Computed values

formula; case; method; remark; base-10 logarithm of the per-site net rate in s⁻¹ at 150 °C, assuming no competing reactions; base-10 logarithm of the per-site net rate in s⁻¹ at 250 °C, assuming no competing reactions; base-10 logarithm of the per-site net rate in s⁻¹ at 350 °C, assuming no competing reactions
non-crystalline Si3N4 with 4.3 surface NH2 and 4.3 surface NH per square nanometer; "reaction [C2H3O2]* + Ru(dmbd)(CO)3 → [C2H3O2]Ru(dmbd)(CO)2* + CO (Ru(dmbd)(CO)3 = tricarbonyl(2,3-dimethylbutadiene)ruthenium) at a full inhibitor layer of acetic acid (bound by AcOH + NH2* → C2H3O2* + NH3; 4.3 per nm²), less one molecule per cell,, 1.16 nm² surface unit cell, gas-phase pressure of 10 Pa"; transition-state theory on HSE06-D3(BJ)//r²SCAN+rVV10; "not checked against measurements; an unconfirmed saddle; its edge-sharing tetrahedra may be unusually reactive; one patch of a glass that a learned potential made; the slab has a lower form; with estimated vibrations"; -17.4; -14.7; -12.8
amorphous SiO2 with 4.1 OH/nm²; "reaction O-H* + Hf(NMe2)4 → O-Hf(NMe2)3* + HNMe2 (Hf(NMe2)4 = tetrakis(dimethylamido)hafnium) at a full inhibitor layer of acetic acid (bound by AcOH + OH* → C2H3O2* + H2O; 3.4 per nm²), 1.45 nm² surface unit cell, gas-phase pressure of 10 Pa"; transition-state theory on rev-vdW-DF2//r²SCAN+rVV10; "not checked against measurements; from a constrained structure, not a true saddle; one patch of a glass that a learned potential made; the slab has a lower form; with estimated vibrations"; -10.1; -9.2; -8.5